process e⁻ + RuF(OH) → RuF⁻ + OH (DEA, gas phase) | B2GP-PLYP-D3(BJ)//ωB97X-D3(BJ) (remark: not checked against measurements) | thermochemical reaction threshold ΔE(0 K): 2.79 eV
clean Ge(001)-2×1, reaction GeH4(g) → GeH3* + H* (dissociative adsorption; GeH3 goes to the P atom and H to the Ge atom) at the two atoms of one dimer (bare Ge and bare P), 2.56 nm² cell | RPBE//r2SCAN+rVV10 (remark: not checked against measurements) | precursor-state adsorption energy before reaction (negative = bound): 0.01 eV | reaction energy with the separated reactants as the zero of energy, to the product: -0.77 eV